Simulation summary

PET-OMAD-S (machine-learned potential) gives AgAuCl₄Zn (space group I-4) (remark: doubtful: the cell and its end members may not have kept one structure) an energy of mixing from Ag2ZnCl4 and Au2ZnCl4 in the I-4 structure of -0.443 meV/atom.